Computed values

formula  symmetry  functional  remark  result
HfO2(111) (P21/c) grown on Ag2ZnSnS4(110) (I-42m)  -  r2SCAN+rVV10 with HSE06 band edges  -  valence-band offset (film minus the substrate) -2.06 eV; conduction-band offset (film minus the substrate) 2.28 eV
Rh(001) on YF3(001) (β-YF3 structure)  -  r2SCAN+rVV10 with HSE06 band edges  -  electron injection barrier 4.84 eV
Te2SeO7  Pmn21  a fit to the RPA's screening (on r2SCAN's bands)  -  screening wavenumber 1.30 Å⁻¹
Al(100) (Fm-3m) contact on B6O(10-11) (R-3m)  -  r2SCAN+rVV10 with HSE06 band edges  this method failed a lab check: a barrier's change between two metals on one substrate  electron injection barrier 0.865 eV; hole injection barrier 1.94 eV
In(101) (I4/mmm)/YScO3(001) (Pnma) stack  -  r2SCAN+rVV10  this method failed a lab check: work of separation  work of interfacial separation 0.901 J m-2
Ta4CN3  P-6m2  r²SCAN  -  incompressibility 343 GPa
BeO(10-10) (P63mc) grown on LaNbO4(110) (C2/c)  -  r2SCAN+rVV10 with HSE06 band edges  -  valence-band offset (film minus the substrate) -0.721 eV; conduction-band offset (film minus the substrate) 3.61 eV
Mn4Fe8AlB4  P-4m2  r²SCAN  -  largest site-resolved magnetic moment 2.83 μB; magnetisation μ0M 1.94 T; abs(P(EF)) 21 %; ferromagnetic stabilization energy relative to the lowest competing magnetic order 6 meV per magnetic atom
ErOsIr (211) surface  Imma  r²SCAN  -  surface formation energy 2.29 J m-2
ZnP2(001) (P43212) grown on GeAsSe(001) (Pnna)  -  r2SCAN+rVV10 with HSE06 band edges  -  valence-band offset (film minus the substrate) 0.655 eV; conduction-band offset (film minus the substrate) 0.503 eV
Y3TaO7(100) (C2221) grown on CdS(110) (F-43m)  -  r2SCAN+rVV10 with HSE06 band edges  -  valence-band offset (film minus the substrate) -0.645 eV; conduction-band offset (film minus the substrate) 2.31 eV
LuPO4(100) (I41/amd) grown on WSe2(0001) (P63/mmc)  -  r2SCAN+rVV10 with HSE06 band edges  -  valence-band offset (film minus the substrate) -3.77 eV; conduction-band offset (film minus the substrate) 3.10 eV